Formula; Space group; Case; Functional; Remark; ²⁷Al isotropic hyperfine coupling constant [MHz]; b(²⁷Al) = (A∥ − A_iso)/2 [MHz]
aluminum nitride; -; C_Al defect, charge +2, spin 1/2, about Cs symmetry, nucleus: Al with 4 N at 1.85 to 2.04 Å, 5.15 Å from the atom with the most spin, mean of 2 alike; PBEsol on HSE06 geometries; the isotropic part lacks core polarization; -1.75; 0.23
alpha-alumina; R-3c, #167; N_O-H_i pair, charge +1, spin 1/2, about C1 symmetry, nucleus: Al with 5 O at 1.83 to 1.94 Å, 1 N at 1.93 Å and 1 H at 2.06 Å, 1.93 Å from the atom with the most spin; PBEsol on HSE06 geometries; the isotropic part lacks core polarization; -15.6; 1.32